First-principles data

r2SCAN with independent particles and HSE06's gap, at 589 nm run on K4TiSiS6 in Cm, gap: HSE06, wavelength: 589, thickness: 500 finished: refractive index at 589 nm (for photon energies below the direct gap) = 2.04, Δn at 589 nm (for hν < direct Eg) = 0.178
r2SCAN with independent particles and HSE06's gap, at 589 nm run on SiClF2 in P-1, gap: HSE06, wavelength: 589, thickness: 500 finished: refractive index at 589 nm (for photon energies below the direct gap) = 1.66, Δn at 589 nm (for hν < direct Eg) = 0.215
r2SCAN+rVV10 with independent particles and HSE06's gap, at 589 nm run on AgKI2 in Cmc21, gap: HSE06, wavelength: 589, thickness: 500 finished: refractive index at 589 nm (for photon energies below the direct gap) = 2.06, Δn at 589 nm (for hν < direct Eg) = 0.028
r2SCAN+rVV10 with independent particles and r2SCAN+rVV10's gap, at 589 nm run on ScKSe2 in R-3m, gap: own, wavelength: 589, thickness: 500 finished: refractive index at 589 nm (for photon energies below the direct gap) = 2.94, Δn at 589 nm (for hν < direct Eg) = 0.473
r2SCAN with independent particles and r2SCAN's gap, at 589 nm run on Sc2C3N6 in C2/m, gap: own, wavelength: 589, thickness: 500 finished: refractive index at 589 nm (for photon energies below the direct gap) = 2.30, Δn at 589 nm (for hν < direct Eg) = 1.065
r2SCAN with independent particles and HSE06's gap, at 589 nm run on BaBO3H in P21/c, gap: HSE06, wavelength: 589, thickness: 500 finished: refractive index at 589 nm (for photon energies below the direct gap) = 1.72, Δn at 589 nm (for hν < direct Eg) = 0.120
r2SCAN with independent particles and r2SCAN's gap, at 589 nm run on cubic perovskite CsCdF3 in Pm-3m, gap: own, wavelength: 589, thickness: 500 finished: refractive index at 589 nm (for photon energies below the direct gap) = 1.63, Δn at 589 nm (for hν < direct Eg) = 0.000
r2SCAN with independent particles and HSE06's gap, at 589 nm run on WBaO2F4 in Cm, gap: HSE06, wavelength: 589, thickness: 500 finished: refractive index at 589 nm (for photon energies below the direct gap) = 1.74, Δn at 589 nm (for hν < direct Eg) = 0.209